DFT results

monoclinic hafnium oxide, Nb incorporated on the Hf sublattice neighboring S incorporated on the O sublattice (Nb(Hf)–S(O)), charge -1, spin 1, on the O site with 3 Hf at a mean 2.08 Å, about C1 symmetry, nucleus: O with 2 Hf at 2.02 to 2.05 Å and 1 Nb at 2.16 Å, 2.16 Å from the atom with the most spin; DD-PBE0 on HSE06 geometries (remark: the sign means little, as η is near 1); quadrupole coupling eQVzz/h of ¹⁷O -1.85 MHz